Simulation summary

We ran vdW-DF2 on Hf(OMe)4 adsorbed on bare Ru(0001) (adsorbed as the whole molecule, 0.99 per square nanometre) (remark: the same calculation in r2SCAN+rVV10 missed its lab check; counts from the monomer, though the vapour can be largely dimers) and found that its adsorption energy, defined as E(adsorbate/surface) − E(surface) − E(free adsorbate) is -1.53 eV. When atomic H adsorbed on Si(100)-(2×1), with one OH and one H on each dimer, and every OH on the same side of the row (surface concentration 0.85E14 cm-2) is calculated with r2SCAN+rVV10 (remark: not checked against measurements; a bond of the surface opens), the adsorption energy, defined as E(adsorbate/surface) − E(surface) − E(free adsorbate) is -1.30 eV and the adsorption energy per half H<sub>2</sub> molecule consumed, free H<sub>2</sub> as reference is 1.03 eV. When adsorbed HfBr<sub>4</sub> on amorphous Al<sub>2</sub>O<sub>3</sub> at an OH coverage of 7.2 groups per nm² (adsorbed as the whole molecule, 0.90 per square nanometre) is calculated with ωB97M-V//r2SCAN+rVV10 (remark: not checked against measurements; one small patch, and a learned potential made the glass; the surface is metastable, as it has a lower form; a bond of the surface opens), the adsorption energy, defined as E(adsorbate/surface) − E(surface) − E(free adsorbate) is -2.75 eV. We ran r2SCAN+rVV10 on adsorbed NF<sub>3</sub> on amorphous SiO<sub>2</sub> at an OH coverage of 4.1 groups per nm² (adsorbed as the whole molecule, 0.69 per square nanometre) (remark: this method missed its lab check; one small patch, and a learned potential made the glass; the surface is metastable, as it has a lower form; at best metastable, as a reacted form is lower in r2SCAN+rVV10) and found that its adsorption energy, defined as E(adsorbate/surface) − E(surface) − E(free adsorbate) is -0.38 eV. When benzotriazole adsorbed on amorphous HfO2 with 6.7 OH per nm² (adsorbed as the whole molecule, 0.84 per square nanometre) is calculated with r2SCAN+rVV10 (remark: not checked against measurements; one small patch, and a learned potential made the glass), the adsorption energy, defined as E(adsorbate/surface) − E(surface) − E(free adsorbate) is -1.59 eV. When AlI adsorbed on the Mo(110) surface is calculated with r2SCAN+rVV10//rev-vdW-DF2 (remark: the same calculation in rev-vdW-DF2 missed its lab check), the energy of adsorption (negative = exothermic) is -3.66 eV and the E<sub>f</sub> [reference phases: Al(s), HI(g), H<sub>2</sub>(g)] is -2.81 eV. When octafluorocyclobutane adsorbed on β-Si3N4(0001) with 6.0 OH and 6.0 NH per nm² (coverage 0.67 per nm², intact) is calculated with RPBE-D3//r2SCAN+rVV10 (remark: not checked against measurements; the surface is metastable, as it has a lower form), the adsorption energy, defined as E(adsorbate/surface) − E(surface) − E(free adsorbate) is -0.26 eV. When surface-bound Al(CH<sub>3</sub>CH(CH<sub>3</sub>)O)(C<sub>2</sub>H<sub>5</sub>)<sub>2</sub> on the (110) facet of gamma-phase TiAl terminated by aluminum atoms is calculated with r2SCAN+rVV10//rev-vdW-DF2 (remark: the same calculation in rev-vdW-DF2 missed its lab check; some starts fell apart, so it may be short-lived; the slab's lower magnetic state isn't used), the energy of adsorption (negative = exothermic) is -2.29 eV and the formation energy referenced to solid Al and gas-phase CH<sub>4</sub>, H<sub>2</sub>O and H<sub>2</sub> is 2.50 eV. We ran rev-vdW-DF2 on CoCp(CO)2 adsorbed on TiN(111), with a full layer of NH in the places of the next N (adsorbed as the whole molecule, 1.08 per square nanometre) (remark: not checked against measurements; an idealized termination) and found that its adsorption energy, defined as E(adsorbate/surface) − E(surface) − E(free adsorbate) is -0.54 eV.